Simulation summary

Calculations on a single Mo adatom on Mo(110) with Cu in a quarter of its top layer with transition-state theory on r2SCAN+rVV10 (remark: not checked against measurements; the added element's arrangement is assumed) yield a rate per path of hopping in the easiest direction (25 °C) of 0.0014 s⁻¹, a rate per path of hopping in the easiest direction (100 °C) of 1.5 s⁻¹, a rate per path of hopping in the easiest direction (250 °C) of 4600 s⁻¹ and a rate per path of hopping in the easiest direction (400 °C) of 380000 s⁻¹.
Calculations on a single Ru adatom atop a coherently strained Pd monolayer on Ru(0001) with transition-state theory on RPBE with r2SCAN+rVV10's prefactor (remark: not checked against measurements; the added element's arrangement is assumed) yield a rate per path of hopping in the easiest direction (25 °C) of 2.3e+10 s⁻¹ and a rate per path of hopping in the easiest direction (100 °C) of 5.5e+10 s⁻¹.
Calculations on a single Cu adatom on one layer of pseudomorphic Zn on Cu(111) with transition-state theory on RPBE with r2SCAN+rVV10's prefactor (remark: not checked against measurements; the added element's arrangement is assumed; only a scale, as the barrier is under 3 kT) yield a rate per path of hopping in the easiest direction (25 °C) of 2.6e+11 s⁻¹, a rate per path of hopping in the easiest direction (100 °C) of 3.9e+11 s⁻¹, a rate per path of hopping in the easiest direction (250 °C) of 6.2e+11 s⁻¹ and a rate per path of hopping in the easiest direction (400 °C) of 7.9e+11 s⁻¹.
Calculations on an isolated Cu adatom on Ir(111) covered with 0.25 ML of C with transition-state theory on r2SCAN+rVV10 (remark: not checked against measurements; the added element's arrangement is assumed) yield a rate per path of hopping in the easiest direction (25 °C) of 0.054 s⁻¹, a rate per path of hopping in the easiest direction (100 °C) of 33 s⁻¹, a rate per path of hopping in the easiest direction (250 °C) of 49000 s⁻¹ and a rate per path of hopping in the easiest direction (400 °C) of 2.8e+06 s⁻¹.
Calculations on an isolated Ti adatom on one pseudomorphic Ti layer grown on Ta(110) with transition-state theory on r2SCAN+rVV10 with PBEsol's prefactor (remark: not checked against measurements; functionals disagree on its spin; the added element's arrangement is assumed; only a scale, as the barrier is under 3 kT) yield a rate per path of hopping in the easiest direction (400 °C) of 1.8e+11 s⁻¹.